Crystal; Case; Theory; Result
Ag_Ti in TiSi2(131) (C54 phase, Si/Ti termination, site depth 4.6 Å); lattice parameters a < b < c; rev-vdW-DF2; "height of Ag above the clean surface's top atoms -4.56 Å; displacement of Ag from the lattice site 0.05 Å; distance from Ag to the nearest Si 2.62 Å; Bader charge of Ag -0.34 e; largest displacement of a host atom 0.30 Å"
Ag in place of one Al atom in the top plane of the Al-terminated NiAl(100) surface; -; rev-vdW-DF2; "height of Ag above the clean surface's top atoms 0.29 Å; displacement of Ag from the lattice site 0.29 Å; distance from Ag to the nearest Ni 2.69 Å; distance from Ag to the nearest Al 2.83 Å; Bader charge of Ag -0.40 e; largest displacement of a host atom 0.07 Å"